a free-standing (010) film of 6 cation layers cut from polar orthorhombic (Pca21) HfO2, polar axis c, with 2 HF taken up on each face per 26 Å² cell by one-shot HSE06 on r2SCAN+rVV10 orbitals and geometries (remark: not checked against measurements; the bare film is only metastable) → binding energy per adsorbed HF relative to the pristine film (negative for favorable binding) -2.280 eV